Computed values

Formula & Space group & System & Theory & Result \\
\hline
BaPtSnGe₂ & #107 & neutral O at an interstitial site, 25-atom simulation cell, with respect to the elemental phases & MACE-MPA-0 (machine-learned potential) & energy of formation -2.59 eV \\
LaSnSe (100) surface & #139 & 6.3 Å slab & LDA & near-Fermi-level density of states (DOS, window half-width ≈ 0.2 eV) 0.586 states/eV per atom \\
CaCO₃ (001) surface & #2 & 18.7 Å slab & HSE & computed VBM–CBM gap 6.22 eV \\
C11b Cr2Al & I4/mmm & Y substituting for Cr, 1 in 18 & HSEsol & near-Fermi-level density of states (DOS, window half-width ≈ 0.4 eV) 0.457 states/eV per atom \\